DFT results

With DFT-r2SCAN, we obtain for CaC2(100) (P2/m) a surface energy per unit area of 0.67 J m-2. With DFT-r2SCAN, we obtain for Fe4Co3Ni (P2/m) a shear modulus G of 101 GPa and a modulus of elasticity of 259 GPa.